Calculated properties

At the Boltzmann equation in r²SCAN+rVV10 level, tetragonal Cu<sub>2</sub>Te<sub>4</sub>W (I-42m, no. 121) (temperature: 300) shows an average κ<sub>L</sub> at room temperature (BTE, r2SCAN) of 3.51 W/m-K, a lowest directional κ<sub>L</sub> at room temperature (r2SCAN+vdW) of 1.34 W/m-K, a lattice thermal conductivity anisotropy ratio κ<sub>max</sub>/κ<sub>min</sub> at room temperature (BTE, r2SCAN) of 3.43, a r2SCAN+vdW average phonon linewidth-to-frequency ratio at room temperature of 0.9 % and a r2SCAN BTE coherent share of κ<sub>lat</sub> at room temperature of 1.24 %.